When the reaction SiH4* → SiH3* + H* on Rh(111) precovered with 4.0 Cl per nm² (1.01 nm² cell) is calculated with optB88-vdW//rev-vdW-DF2 (remark: not checked against measurements; an adsorbed state may be short-lived; it may split as it lands), the reaction energy E_rxn, non-interacting separate adsorbates is -1.46 eV.

We ran RPBE//r2SCAN+rVV10 on the etch step *WO2 + *F → WO2F(g) (the W is an adatom, and takes F from the terrace) on W(110) with 3.5×10¹⁴ F/cm² on its terrace (A = 1.13 nm² per surface cell) (remark: not checked against measurements) and found that its reaction energy excluding product desorption is -0.28 eV.

When the Langmuir–Hinshelwood step cyclo[CCHCH(O)CH₂CH₂CH](a) + O(a) → cyclo[CCCH₂CH₂CH(O)CH](a) + OH(a) over Ru(0001) is calculated with optB88-vdW//rev-vdW-DF2 (remark: not checked against measurements), the reaction energy E_rxn, non-interacting separate adsorbates is 0.65 eV.

We ran RPBE//rev-vdW-DF2 on CH₃C(ads) → CH₃(ads) + C(ads) on Ir(111) (remark: not checked against measurements) and found that its reaction energy E_rxn, non-interacting separate adsorbates is 1.07 eV.

When the F-transfer step from adsorbed PFO to the Mo(110) surface, PFO* → PO* + F* is calculated with optB88-vdW//rev-vdW-DF2 (remark: not checked against measurements), the reaction energy E_rxn, non-interacting separate adsorbates is -0.80 eV.

When dissociation of adsorbed CH₃CH into CH₃C* and H* on Si-terminated t-MoSi₂(112) (tetragonal) is calculated with optB88-vdW//rev-vdW-DF2 (remark: not checked against measurements), the reaction energy E_rxn, non-interacting separate adsorbates is -0.33 eV.

When the dissociation of adsorbed Al(C₂H₅)₂Cl into adsorbed Al(C₂H₅)₂ and Cl on the Al/Ir-terminated IrAl(110) surface is calculated with r2SCAN+rVV10//rev-vdW-DF2 (remark: this method puts whole depositions too far uphill), the reaction energy E_rxn, non-interacting separate adsorbates is 0.13 eV.

When H transfer from adsorbed H₂O to adsorbed acac, giving Hacac* + OH*, on Ni(111) (Hacac: acetylacetone (enol), acac: acetylacetonate) is calculated with RPBE//rev-vdW-DF2 (remark: not checked against measurements), the reaction energy E_rxn, non-interacting separate adsorbates is 0.11 eV.